Simulation summary

| formula | space group | case | method | isomer shift against Ir metal (Ir) [mm/s] |
|---|---|---|---|---|
| IrNa5O6 | C2/m, No. 12 | 193Ir Mössbauer spectrum | r2SCAN meta-GGA | 1.57 |
| Ir3Re | P63/mmc, No. 194 | 193Ir Mössbauer spectrum | r2SCAN meta-GGA | 0.29 |